Computed values

With r²SCAN+D3(BJ), we obtain for Mo1 Re1 S4 (space group Pmmn, orthorhombic) a density of states within about 0.4 eV of the Fermi level of 0.412 states/eV per atom, a shear modulus (Hill average) of 35.57 GPa, a Young's modulus (Hill average) of 86.63 GPa and a Poisson's ratio (Hill average) of 0.218.
Calculations on Hf2ReMn3 (space group R-3m) with optPBE-vdW yield a net moment of 0.51 μB/atom.
Calculations on Co4 Cu1 Fe1 Pt6 (space group Pmm2, orthorhombic) with SevenNet-l3i5 (machine-learned potential) yield a lowest optical phonon at the zone centre (negative if imaginary) of -27.48 cm⁻¹.
With PBEsol, we obtain for Ge2 Mn1 Ni1 Sr1 (space group I4̄m2, tetragonal) a net moment of 0.55 μB/atom.
With LDA, we obtain for Cr1 In2 S2 Se2 (space group Imma, orthorhombic) (ferromagnetic (110) planes stacked antiferromagnetically) a net moment of 0.00 μB/atom.
With rSCAN, we obtain for Ga1 In4 P6 Sc1 (space group Pmm2, orthorhombic) (remark: doubtful: it includes the strain energy of another functional's geometry) an energy of formation of -0.50 eV/atom.
Calculations on Ba3 O4 Sn1 (space group Amm2, orthorhombic) with SevenNet-0 (machine-learned potential) yield a volume of 21.1 Å³/atom.
Calculations on Ag1 Mg1 Pd1 Zr1 (space group F4̄3m, cubic) (in the MgZrPdZn lattice) with r2SCAN yield a bulk modulus of 143 GPa.
With HSE06, we obtain for Au2 Ge1 S4 Sr1 (space group I222, orthorhombic) an onset of strong absorption (10 per μm) of 2.954 eV, a reflectance at 589 nm of 24.26 %, a refractive index at 589 nm of 2.941, an extinction coefficient at 589 nm of 0.021, a refractive index at 193 nm of 2.358 and an extinction coefficient at 193 nm of 1.734.
With TM, we obtain for C3 Mo1 Nb1 Si1 (space group P3m1, trigonal) (P3m1 configuration, 14% heteroatomic pairs) a density of states within about 0.4 eV of the Fermi level of 0.356 states/eV per atom.
Calculations on Pb4 Se3 Te2 Zn1 (space group R3̄m, rhombohedral) with mBEEF yield a calculated band gap of 0.40 eV.
With SevenNet-0 (machine-learned potential), we obtain for ordered Sr₀.₅Ca₀.₅Zn₂Al₂N₄ (space group P1, triclinic) a shear modulus (Hill average) of 58.32 GPa, a Young's modulus (Hill average) of 150.3 GPa, a Poisson's ratio (Hill average) of 0.289, a longitudinal speed of sound in a polycrystal of 6.506 km/s, a transverse speed of sound in a polycrystal of 3.545 km/s and an elastic Debye temperature of 512.6 K.
With PBEsol, we obtain for Eu2Co3RuSi4 (space group C222) (+2% uniaxial strain along [010]) a longest distance from Ru to its first shell of neighbours of 2.323 Å and a mean transverse strain of -0.450 %.
With PBEsol, we obtain for Pd4 Si3 Sr2 Zn1 (space group P4̄m2, tetragonal) a density of states within about 0.2 eV of the Fermi level of 0.510 states/eV per atom.
Calculations on Ga2 Li2 S6 Si1 (space group Cc, monoclinic) with r²SCAN+D3(BJ)-ATM (remark: without LO-TO splitting) yield a top optical phonon of 595 cm-1.
Calculations on C1 Ga1 Hf1 Mn1 (space group P6̄m2, hexagonal) with PBEsol yield a volume of 13.2 Å³/atom.
With PBEsol, we obtain for MgCd2Zn3S6 (space group P3m1) (P3m1 order with 29% unlike pairs) an energy relative to the P3m1 order with 14% unlike pairs of 1.406 meV/atom.
Calculations on Cu2 O4 Y1 (space group I4₁/a, tetragonal) (under biaxial strain of +1.5% in the (001) plane) with SevenNet-0 (machine-learned potential) yield a volume of 11.4 Å³/atom.
With PBEsol, we obtain for Cr1 Pd6 Rh1 (space group P4/mmm, tetragonal) (remark: doubtful) a density of states within about 0.4 eV of the Fermi level of 1.459 states/eV per atom, a shear modulus (Hill average) of 77.66 GPa, a Young's modulus (Hill average) of 206.9 GPa, an elastic constant C11 of 345.7 GPa, an elastic constant C12 of 105.0 GPa and an elastic constant C13 of 171.8 GPa.
Calculations on CdAuSb (space group P63mc) (on the lattice of MgAuSb) with PBEsol yield a density of states within about 0.2 eV of the Fermi level of 0.334 states/eV per atom.
With vdW-DF3-opt1, we obtain for Cu1 In1 Ir1 Ti1 (space group F4̄3m, cubic) (biaxially strained by +1.6% in the (111) plane, cell otherwise fixed) a density of states within about 0.2 eV of the Fermi level of 0.866 states/eV per atom and a mean Fermi velocity of 2.837 10⁵ m/s.
Calculations on Ga4 Sc1 Ta2 (space group I4/mmm, tetragonal) with HSE06 yield a volume of 17.2 Å³/atom.
Calculations on ordered Mg₀.₈Zn₀.₂Se (space group R3m, rhombohedral) with vdW-DF2 yield a mean electron mass of 0.17 m_e.
With r2SCAN, we obtain for ordered Cd₀.₅Hg₀.₅Te₀.₇₅S₀.₂₅ (space group P1, triclinic) (-3% uniaxial deformation along [001]) a calculated band gap of 0.25 eV.
With HSE06, we obtain for MgO (space group Pm-3m) (at 12 GPa) a calculated band gap of 4.96 eV. Experiment gives MgO (magnesia, Fm-3m) at ambient pressure a band gap of 7.8 eV.
With PET-MAD-S 1.6 (machine-learned potential), we obtain for Ag1 Ba1 Cl6 (space group R3̄m, rhombohedral) (remark: without LO-TO splitting) a top optical phonon of 268 cm-1.
With PBEsol, we obtain for Co1 Ni7 (space group Fm3̄m, cubic) an elastic constant C44 of 152.0 GPa, a largest spin moment on one atom of 1.734 μB, a Poisson's ratio (Hill average) of 0.293, a longitudinal speed of sound in a polycrystal of 6.346 km/s, a transverse speed of sound in a polycrystal of 3.435 km/s and an elastic Debye temperature of 523.0 K.
Calculations on Ag4 C1 S1 Sr1 (space group P6̄m2, hexagonal) with r2SCAN yield a density of 6.327 g/cm³, a mean distance to the nearest neighbour of 2.368 Å, a lattice constant a of 4.779 Å, a lattice constant c of 7.474 Å and a mean distance from the Ag site to its first shell of neighbours of 2.925 Å.
With SG4, we obtain for ordered AuInS₁.₅Te₀.₅ (space group C2, monoclinic) an elastic Debye temperature of 159.7 K.
With PBEsol, we obtain for Cu1 Mn1 Sb2 Y1 (space group I4̄m2, tetragonal) (remark: not the ground state) a density of 7.235 g/cm³, a mean distance to the nearest neighbour of 2.736 Å, a lattice constant a of 3.994 Å, a lattice constant c of 12.98 Å and a mean distance from the Sb site to its 5 nearest neighbours of 2.714 Å.
With SevenNet-l3i5 (machine-learned potential), we obtain for Au1 Bi1 O2 (space group C2/m, monoclinic) an energy of formation of -0.73 eV/atom.
Calculations on ZnGa2SnO6 (space group R3) with mBJ yield an onset of strong absorption (10 per μm) of 5.228 eV, a reflectance at 589 nm of 8.495 %, a refractive index at 589 nm of 1.823, an extinction coefficient at 589 nm of 0.000, a refractive index at 193 nm of 2.062 and an extinction coefficient at 193 nm of 0.328.